DFT results

When TiV$_{3}$C$_{2}$As$_{2}$ (Cm) is calculated with DFT (PBEsol) (remark: doubtful: the average over energy may be far from the value at the Fermi level itself, and can even change the other way), the density of states N(E) averaged over approximately E$_{F}$ ± 0.4 eV is 0.449 states/eV per atom.
We ran optB88-vdW on the point defect $\mathrm{Bi_{Se}}$ (site 7 of 7) in TaSn$_{3}$SSe$_{7}$ (Pm) (7.14% Bi-doped) and found that its density of states N(E) averaged over approximately E$_{F}$ ± 0.4 eV is 0.225 states/eV per atom.
When the point defect $\mathrm{Pb_{As}}$ in PdAsO$_{4}$ (I4$_{1}$md) (substituted fraction x = 1/6) is calculated with OFR2, the density of states N(E) averaged over approximately E$_{F}$ ± 0.4 eV is 0.295 states/eV per atom.
When Nb$_{6}$PtAl (Pm-3) is calculated with r2SCAN+SOC, the density of states N(E) averaged over approximately E$_{F}$ ± 0.4 eV is 1.112 states/eV per atom.
When the point defect $\mathrm{Va_{Mg}}^{0}$ in MgYAu$_{4}$Al$_{2}$ (R-3m) (calculated in a cell of 32 atoms) is calculated with SCAN+rVV10, the density of states N(E) averaged over approximately E$_{F}$ ± 0.4 eV is 0.348 states/eV per atom.
When the niobium tungsten chromium carbide Nb2WCrC2 (P4mm) is calculated with HISS+SOC, the density of states N(E) averaged over approximately E$_{F}$ ± 0.4 eV is 0.397 states/eV per atom.
When Ta substituting for Ti (site 1 of 2) in Ti (C2/m) (1 in 36) is calculated with hybrid DFT (HSE06), the density of states N(E) averaged over approximately E$_{F}$ ± 0.4 eV is 0.762 states/eV per atom.
We ran hybrid DFT (HSE06) on UCo$_{2}$Si$_{2}$ (Fmmm) and found that its density of states N(E) averaged over approximately E$_{F}$ ± 0.4 eV is 0.354 states/eV per atom and its largest local spin magnetic moment μ$_{spin}$ is 1.952 Bohr magnetons.